Computed values

Sr2ZrSnO6 in I4/m, +1% biaxial strain in the (110) plane
functional: PBE
remark: doubtful
CBM effective mass: 0.46 m_0

Ba2 O6 Ti1 Zr1 in P4/mmm, at a pressure of 4 GPa
functional: r2SCAN
remark: doubtful
CBM effective mass: 0.72 m_0

O8 Si3 Ti1 in P-4m2
functional: rSCAN
remark: doubtful
CBM effective mass: 3.67 m_0

ordered Sn0.25Si0.75O2 in C2, (001) biaxial strain, ε = -2.4%
functional: PBEsol
CBM effective mass: 0.71 m_0

AlB7N8 in Pmm2
functional: PBE+D3(BJ)
CBM effective mass: 0.64 m_0

Ba1 Mo1 O8 Sr1 W1 in I-4, same cell size and shape as BaCaMoWO8
functional: r2SCAN
CBM effective mass: 2.38 m_0

Ca1 O6 Sn1 Sr1 Ti1 in I-4, (100) biaxial strain, ε = -1%
functional: LDA
remark: doubtful
CBM effective mass: 0.66 m_0

Mg3 O7 Zn4 in R3m, (11-20) biaxial strain, ε = +2%
functional: PBE
CBM effective mass: 0.24 m_0

K1 La1 O6 Ti2 in Amm2, same cell size and shape as KLaHf2O6
functional: PBE
CBM effective mass: 1.94 m_0

Ca3 Mn1 O4 in P4/mmm
functional: PBEsol
remark: not the ground state
CBM effective mass: 0.86 m_0

strontium titanate in P6_3/mmc
functional: AM05
CBM effective mass: 0.63 m_0
observed: SrTiO3 (phase not stated): electron mass = 5.1 m_e (7.5e+19 carriers per cm³, 4.2 K, density-of-states, all ellipsoids, n-type hydrogen-reduced, magnetic susceptibility)

Hf1 O8 Ti1 Zr2 in C222
functional: PBEsol
CBM effective mass: 0.82 m_0

defect chalcopyrite cadmium gallium telluride in I-4
functional: LDA
CBM effective mass: 0.30 m_0

Mg2 S3 Te1 Zn2 in P3m1
functional: PBE
CBM effective mass: 0.18 m_0

beta-zinc pyrovanadate
functional: PBEsol
remark: doubtful
CBM effective mass: 1.35 m_0

Zr2GeSiO8 in Cmmm
functional: LDA
CBM effective mass: 0.42 m_0